Calculated properties

Sc8RhAu2 (C2/m); r2SCAN; atomic volume: 21.2 Å3/atom